Simulation summary

Compound; Symmetry; Theory; Remark; Enthalpy of mixing ΔH_mix from the C2/m end members Li₂SrBr₄ and Na₂SrBr₄ [meV atom⁻¹]
SrLiNaBr₄; Cm; r2SCAN meta-GGA; doubtful: the cell and its end members may not have kept one structure; 10.38